Computed values

bare Cu(111), ordered monolayer of the alkyne C12H5F17 (R-C≡CH → RCC* + ½ H2, R = 1H,1H,2H,2H-perfluorodecyl), 3.64 molecules per nm², 2 per cell; BEEF-vdW on rev-vdW-DF2 geometries (remark: this kind of calculation missed its lab check; such changes were mostly too negative); work function change upon coating: 0.03 eV
first intermediate in the aqueous cleavage of the Si-N bond of Si(NH2)F2-N(SiH3)2 (a cluster model of silicon nitride) by acid hydrolysis with H3O⁺, 3 further explicit waters, etchant at 1 mol/L, associative path; at this point: adduct; B3LYP-D4/C-PCM; d(Si–N) for the bond to the leaving group: 1.721 Å; interatomic distance between Si and O in the new bond: 1.707 Å; ∠(new bond, bond to LG): 124 degrees
hydrogenation of hfac* by H2O* to hfacH* and OH* on Ru(0001), Hhfac: hexafluoroacetylacetone (enol), hfac: hexafluoroacetylacetonate; optB88-vdW//rev-vdW-DF2 (remark: the same calculation in rev-vdW-DF2 missed its lab check; a lower minimum lies just before the saddle); reaction barrier referenced to the separately adsorbed reactants: 0.08 eV
Mo adsorbed on free-standing single-layer 2H-MoTe2; HSE06 (remark: the defect holds the carrier little better than the perfect sheet does; the same atoms are lower as another defect; a charge is only barely stable; such values missed their lab check); acceptor level (0/-1) above E_v: 1.49 eV; acceptor level (0/-1) below E_c: 0.08 eV; (0/-1) transition level referenced to vacuum: -3.73 eV
SiCl4 adsorbed on bare tetragonal SrTiO3(001) with SrO termination, non-dissociative adsorption, θ = 0.83 nm⁻²; r2SCAN+rVV10 (remark: the real surface's reconstruction is left out; a bond of the surface opens); Bader charge on the adsorbate (net, positive for electron loss): -0.10 e; adsorption-induced change in vacuum level, ΔE_vac: 1.89 eV
InAs (F-43m) with Te on 6.25% of the As sites (1.1×10²¹ cm⁻³), periodic array of neutral dopants, at the undoped r2SCAN+rVV10 lattice, no spin-orbit coupling; LAK on r2SCAN geometries (remark: not checked against measurements; the sampled k-points may miss some valleys); penetration of the Fermi level into the conduction band: 1.285 eV
fully strained (unrelaxed in-plane) epitaxial V layer on Zn(0001), coverage of 1 monolayer; r2SCAN+rVV10; work function Φ: 4.87 eV; shortest bond from the contact layer to a substrate Zn atom: 2.69 Å; mean Bader charge per first-layer atom: 0.17 e; unsigned Hirshfeld spin moment per atom in the outermost layer: 1.17 μB; d-band center of the top layer relative to the Fermi level: 0.51 eV
sinoite (Si2N2O), pair made of aluminum at the silicon position and a vacant nitrogen site (Al_Si–Va_N), charge +1, spin 1/2, about C1 symmetry, nucleus: Si with 1 O at 1.59 Å and 2 N at 1.69 to 1.70 Å, with the most spin; PBEsol on HSE06 geometries (remark: this charge is never the stable one; not fully relaxed); ∫(ρ↑ − ρ↓) dV over the atom's Voronoi cell: 0.322 electrons